HSE06 gives AuRb3Br2 [Immm, #71] a compression modulus of 11 GPa.

MACE-MPA-0 (machine-learned potential) gives AgPd8Fe2 [C2/m, #12] a compression modulus of 147 GPa.

PBEsol gives Al6Ag5 [C2/m, #12] a compression modulus of 103 GPa.

rigid-ion Morse (force field) gives CaSr5O6 [C2/m, #12] a compression modulus of 81 GPa.

optB88-vdW gives Zn2TeSe [P4mm] a compression modulus of 23 GPa.

MACE-MPA-0 (machine-learned potential) predicts that GaInAl2N4 [I-4, #82] has a compression modulus of 176 GPa.

PBEsol+D3(BJ) predicts that AsPN2F4 [Cm, #8] has a compression modulus of 21 GPa.

PET-OMAD-S (machine-learned potential) predicts that Ag2HgGeSe2Te2 [Fmm2] has a compression modulus of 48 GPa.

PBEsol predicts that La2Pt4Al3Sn [P-4m2] has a compression modulus of 124 GPa.

MACE-MPA-0 (machine-learned potential) predicts that Al10IrNi3Co4Pt2 [Cm, #8] has a compression modulus of 188 GPa.

MACE-MPA-0 (machine-learned potential) gives Ru3MnNbTa [I4/mmm, #139] a compression modulus of 212 GPa.

MACE-MPA-0 (machine-learned potential) predicts that PdCrAs [Pnma, #62] has a compression modulus of 110 GPa.

LDA predicts that CsTlSe2 [I4/mcm] has a compression modulus of 25 GPa.

r2SCAN gives Cd2RbCsSbAs [Imm2, #44] a compression modulus of 20 GPa.

PBEsol predicts that AgCdAlTe3 [Cm] has a compression modulus of 46 GPa.

r2SCAN predicts that BiSc2Se [C2/m, #12] has a compression modulus of 73 GPa.

PBEsol predicts that Al6RhCo2Ru3 [Cmmm, #65] (remark: doubtful: it relaxed to a cell whose proportions differ from the given one's by over 8%) has a compression modulus of 207 GPa.

PET-MAD-S 1.6 (machine-learned potential) predicts that CuRu4Ti5 [P4/m, #83] has a compression modulus of 147 GPa.

MACE-MPA-0 (machine-learned potential) predicts that In3AlAsSb3 [Cm, #8] has a compression modulus of 45 GPa.

PBEsol gives Sn2Cd2PSb3 [C2, #5] a compression modulus of 47 GPa.

r2SCAN predicts that LuRbPo2 [R-3m, #166] has a compression modulus of 27 GPa.

PBEsol predicts that Ni7Ca3Ge2 [R-3m, #166] has a compression modulus of 109 GPa.

PBEsol predicts that Ni7Fe6Mn [P4/mmm, #123] has a compression modulus of 212 GPa.

EAM (force field) gives AgCu9 [Cmmm] a compression modulus of 142 GPa.

PBEsol predicts that silver lanthanum molybdate [I-4, #82] has a compression modulus of 81 GPa.

PET-OMat-S (machine-learned potential) gives Ga2CaSr [Amm2, #38] a compression modulus of 30 GPa.

MACE-MPA-0 (machine-learned potential) gives CuRbH2 [Fd-3m, #227] a compression modulus of 37 GPa.

PET-OMAD-S (machine-learned potential) gives PdZnIr2La2 [C2/m, #12] a compression modulus of 130 GPa.

PET-MAD-S 1.6 (machine-learned potential) predicts that PtZr4Si [P4/mcc, #124] has a compression modulus of 116 GPa.

PBEsol predicts that WTi4Ge3 [I4/mcm, #140] has a compression modulus of 167 GPa.

PET-MAD-S 1.6 (machine-learned potential) gives Ag8AlGa3 [Cm] a compression modulus of 77 GPa.

PBEsol predicts that Cs2RbAg3As2 [R-3m] has a compression modulus of 22 GPa.